compound & symmetry & theory & N(E) within ~0.4 eV of E$_F$ [states/eV per atom] \\
\hline
AgCd & Pm-3m & AM05 & 0.251 \\